Compound, Symmetry, Functional, Mixing energy relative to SrCaSb and BaCaSb in the I4/mmm structure [meV/atom]
BaSrCa2Sb2, "I4mm, tetragonal", HISS+SOC, 4.686